First-principles data

Formula; Case; Theory; Remark; Result
gaseous SiMe2(OSiMe3); name: dimethyl(trimethylsiloxo)silicon; binary-encounter-Bethe (BEB) theory on G0W0 levels//ωB97X-D3(BJ); not checked against measurements; "total electron-impact ionization cross section at 8 eV 0.0870 Å²; total electron-impact ionization cross section at 10 eV 0.412 Å²; total electron-impact ionization cross section at 12 eV 1.11 Å²; total electron-impact ionization cross section at 15 eV 3.34 Å²; total electron-impact ionization cross section at 20 eV 9.20 Å²; total electron-impact ionization cross section at 30 eV 17.2 Å²"
bimolecular gas-phase exchange SnCl2 + SiF4 → SnClF + SiClF3; -; ωB97X-D3(BJ); -; "Sn-F distance (new bond in the first product) 1.94 Å; Sn-F Mayer bond order (new bond in the first product) 0.84; Hirshfeld charge on the Sn in the first product 0.57 e; Si-Cl distance (new bond in the second product) 2.00 Å; Si-Cl Mayer bond order (new bond in the second product) 1.28; Hirshfeld charge on the Si in the second product 0.59 e"
sphalerite SeZn; Li_Zn–Al_Zn, charge 0, atom: Al with 4 Se at 2.37 to 2.42 Å, part of the defect; HSE06 ΔSCF on r2SCAN geometries; such values missed their lab check, which had only other elements; core-level Al 2p binding-energy shift (relative to Al on Zn's site at charge +1) -0.39 eV
(111) face of bare iridium; ordered monolayer of the phosphonic acid C18H39O3P (R-PO(OH)2 → RPO3* + H2, R = octadecyl), 5.24 molecules/nm², 1 per cell; optB88-vdW on rev-vdW-DF2 geometries; "not checked against measurements; noisy by about 0.05 eV"; work function of the uncoated surface 5.77 eV